DFT results

We ran r2SCAN on SrBi2TiO6 (space group R3) (at 4 GPa) and found that its lowest Γ-point phonon frequency excluding acoustic modes (imaginary reported as negative) is 92.99 cm-1, its average electronic part of the relative permittivity is 5.789, its static refractive index n(0) averaged over directions is 2.406 and its linear birefringence (e-ray index minus o-ray index) is -0.165.
When MoB2 (space group Pmmn) is calculated with HSE06, the density of electronic states g(E) within roughly 0.2 eV on either side of the Fermi level is 0.168 states/eV per atom, the Hill shear modulus is 241.1 GPa, the Young's modulus (Voigt–Reuss–Hill average) is 574.5 GPa, the Poisson's ratio (Hill) is 0.192, the polycrystalline P-wave velocity is 9.537 km/s and the polycrystalline transverse sound velocity is 5.890 km/s. Experimentally, MoB2 (phase not stated) has a Young's modulus of 569 GPa.